DFT results

Mn in place of Ti paired with a vacancy of O at the head-to-tail 90° domain wall on (101) in tetragonal PbTiO3, charge 0, defect at (0.5, 0.5, 0.5) and (0.5, 0.5, 1) of the non-polar parent's cell, one defect per 89 Å² of wall
functional: r2SCAN on r2SCAN+rVV10 geometries
remark: not checked against measurements; a lower bound
overall energy barrier for the domain wall to pass the defect, easier direction: 0.119 eV
maximum cumulative energy rise as the domain wall passes the defect, harder direction: 0.870 eV
total barrier to moving the same area of domain wall with no defect present: 0.047 eV

perovskite BaZrO$_3$ supercell of 8 formula units with 2 Zr replaced by Ta and 1 Ba removed, lowest arrangement found, stress-free, space group R-3m, pseudocubic axes a ≤ b ≤ c, single domain at 0 K and fixed strain
functional: DFT-LDA
remark: the same calculation in r2SCAN+rVV10 missed its lab check
minimum principal static relative permittivity: 52.5
middle principal value of the diagonalised static permittivity tensor: 52.5
static dielectric constant ε$_s$ (largest principal component): 68.7